Compound, Space group, System, Method, N(E) within ~0.2 eV of EF [states/eV per atom]
InLiO (110), "P4/mmm, no. 123", 6.2 Å thick film, DFT (PBE), 0.184